Calculated properties

SnSiGe2 (space group C222), neutral Si vacancy (site 1 of 2), 24-atom cell, from the pure elements / r2SCAN meta-GGA / formation energy E_f 2.7 eV
angelellite (Fe₄As₂O₁₁), neutral Fe-site vacancy (V_Fe) (site 2 of 2), 34-atom cell, from the pure elements / optB88-vdW (remark: not the ground state; doubtful: it includes the strain energy of another functional's geometry) / formation energy E_f 3.8 eV
Cu2 Ga2 Se1 Te3 (space group C2, #5), neutral Ga-on-Cu antisite defect (Ga_Cu), 32-atom cell, from the pure elements / SG4 (remark: doubtful: it includes the strain energy of another functional's geometry) / formation energy E_f 1.2 eV
Ga3 N6 Sc2 Y1 (space group C2/m, #12), neutral Ga-site vacancy (V_Ga) (site 1 of 2), 36-atom cell, from the pure elements / PET-OMat-S+D3(BJ) (machine-learned potential) / formation energy E_f 5.3 eV